AsSe2 (C2)
functional: r2SCAN+rVV10
E_form: -0.10 eV per atom

Sr2Fe3SbP6O24 (R3, #146)
functional: r2SCAN+U+rVV10
E_form: -2.44 eV per atom

ZnSr2TeO6 (R-3, #148)
functional: r2SCAN+U
E_form: -2.32 eV per atom

wurtzite TlAs
functional: DFT-r2SCAN
E_form: 0.07 eV per atom

TaON (C2/m, #12)
functional: DFT-r2SCAN
E_form: -2.14 eV per atom

KTiPSe5 (C2/m)
functional: DFT-r2SCAN
E_form: -0.91 eV per atom

ZnCN2 (I-42d)
functional: PBE0
E_form: -0.09 eV per atom

BaN6 (P21/m, #11)
functional: DFT-r2SCAN
E_form: -0.23 eV per atom
expt.: formation enthalpy = -5.3 kcal/mol, or -0.0328 eV/atom

SnPb7Te8 (Fm-3m, #225)
functional: r2SCAN+rVV10
E_form: -0.46 eV per atom

Sr4As2O (I4/mmm, #139)
functional: DFT-r2SCAN
E_form: -1.85 eV per atom

RuSrO4 (I41/a, #88)
functional: r2SCAN+U
E_form: -1.70 eV per atom

Al4Ag3 (C2/m, #12)
functional: DFT-r2SCAN
E_form: 0.04 eV per atom

Y3Sb2Te (I4/mmm)
functional: DFT-r2SCAN
E_form: -1.48 eV per atom

ordered Mg0.5Cd0.5Te (P-4m2, #115)
functional: DFT-HSE06
E_form: -0.82 eV per atom

ordered Sr0.8Ca0.2O (I4/m, #87)
functional: r2SCAN0
E_form: -2.99 eV per atom

NiSr8 (Fm-3m, #225)
functional: DFT-r2SCAN
E_form: 0.00 eV per atom

Fe3Zr (Pm-3m, #221)
functional: DFT-r2SCAN
E_form: 0.18 eV per atom

Na2Ge2S5 (Cmcm)
functional: r2SCAN+rVV10
E_form: -0.81 eV per atom

Co2ErSi2 (I4/mmm, #139)
functional: DFT-r2SCAN
E_form: -0.78 eV per atom

TlSc2S (R-3m, #166)
functional: DFT-r2SCAN
E_form: -1.26 eV per atom

YKO2 (R-3m, #166)
functional: DFT-r2SCAN
E_form: -3.02 eV per atom

dehydroxylated pyrophyllite (Al2Si4O11) (P-1)
functional: r2SCAN+D4
E_form: -3.10 eV per atom

PbZr2O6 (P-31m)
functional: B3LYP
E_form: -2.66 eV per atom

Sr3CuMnO6 (C2/c)
functional: r2SCAN+U
E_form: -2.46 eV per atom

W2Ta5 (I4/mmm, #139)
functional: DFT-r2SCAN
E_form: -0.06 eV per atom

antiperovskite Ca3PbO (Pm-3m)
functional: DFT-r2SCAN
E_form: -1.76 eV per atom

SnMnF6 (R-3, #148)
functional: r2SCAN+U
E_form: -2.85 eV per atom

In5CaO8 (F-43m, #216)
functional: DFT-r2SCAN
E_form: -1.96 eV per atom

HfYN2 (R-3m, #166)
functional: DFT-r2SCAN
E_form: -2.00 eV per atom

Zn2BaO3 (Immm, #71)
functional: r2SCAN+rVV10
E_form: -2.09 eV per atom

ZnZr2As (P4/nmm, #129)
functional: DFT-r2SCAN
E_form: -0.39 eV per atom

Au2S3 (Fdd2)
functional: r2SCAN+rVV10
E_form: 0.16 eV per atom